First-principles data

According to LC-ωPBE, Cd4ZnSe5 in I-4m2 has a c33 of 82.44 GPa, a c44 of 28.57 GPa, a ν_VRH of 0.354, a polycrystalline longitudinal sound velocity of 3.986 km s⁻¹, a transverse acoustic velocity v_T in polycrystalline form of 1.892 km s⁻¹ and a Debye characteristic temperature from elastic data of 212.8 K.

At the GGA-PBEsol level, PdPtCl6 in R-3 shows a c33 of 86.47 GPa, a c44 of 5.33 GPa, a ν_VRH of 0.407, a polycrystalline longitudinal sound velocity of 3.092 km s⁻¹, a transverse acoustic velocity v_T in polycrystalline form of 1.224 km s⁻¹ and a Debye characteristic temperature from elastic data of 150.4 K.